At the r2SCAN+rVV10 level, AuAlTe2 (Ibam) shows a net magnetic moment μ of 0.00 μ_B/atom. At the r2SCAN level, Sc4Hf6Ni9 (P-1) shows a net magnetic moment μ of 0.00 μ_B/atom. According to r2SCAN, Ca3MnS4 (R-3m) has a net magnetic moment μ of 0.00 μ_B/atom. At the HSE06 level, MoF$_{3}$ (Pnma) shows a net magnetic moment μ of 0.00 μ_B/atom. According to PBE, CaMg$_{2}$Al$_{2}$N$_{4}$ (P4/m) has a net magnetic moment μ of 0.00 μ_B/atom. At the r2SCAN level, ordered NaCuSe$_{0.75}$S$_{0.25}$ (P4mm) shows a net magnetic moment μ of 0.00 μ_B/atom. According to r2SCAN+rVV10, BaZrS$_{3}$ (Cmc2$_{1}$) has a net magnetic moment μ of 0.00 μ_B/atom. According to r2SCAN, Li2CaF4 (P4/nmm) has a net magnetic moment μ of 0.00 μ_B/atom.